DFT results

| crystal | space group | method | formation energy [eV atom⁻¹] |
|---|---|---|---|
| NbW | Pm-3m, No. 221 | GGA-PBE | -0.04 |
| LaGaO3 | Imma, No. 74 | GGA-PBE | -2.64 |